hydroxylated α-cristobalite SiO2(101) (single silanols, 4.9 OH/nm²), band of the O-H stretch of weakly hydrogen-bonded OH bonded to Si (the lower in wavenumber of 2 such; 2 modes per cell) at the reacting site before the step O-H* + SiMe2(NMe2)2 → O-SiMe2(NMe2)* + HNMe2, 1.6 nm² surface cell by r²SCAN+rVV10 (remark: such values missed their lab check in r2SCAN+rVV10; rough for a hydrogen-bonded group) => Morse estimate of the anharmonic vibrational wave number 3499 cm⁻¹
hydroxyl-terminated α-Al2O3(0001) (15.3 μ-OH/nm²), band of the O-H stretch of hydrogen-bonded OH bonded to two Al (the lower in wavenumber of 2 such; one mode per cell) at the reacting site before the step O-H* + O-Hf(OH)3* → (O)2Hf(OH)2* + H2O (earlier: HfCl4 binds at O-H and loses Cl as HCl, then H2O replaces the grafted group's Cl with OH, releasing HCl (three times)), 1.4 nm² surface cell by r²SCAN+rVV10 (remark: such values missed their lab check in r2SCAN+rVV10; rough for a hydrogen-bonded group) => Morse estimate of the anharmonic vibrational wave number 3365 cm⁻¹
hydroxylated monoclinic HfO2(-111) with terminal and bridging OH densities of 2.3 and 2.3 nm⁻² respectively, band of the O-H stretch of hydrogen-bonded OH bonded to two Hf (the higher in wavenumber of 2 such; one mode per cell) at the reacting site after the step O-H* + MoOCl4 → O-MoOCl3* + HCl, 1.3 nm² surface cell by r²SCAN+rVV10 (remark: such values missed their lab check in r2SCAN+rVV10; other bonds also changed, which the equation doesn't show; the product may have lower forms; rough for a hydrogen-bonded group) => Morse estimate of the anharmonic vibrational wave number 3211 cm⁻¹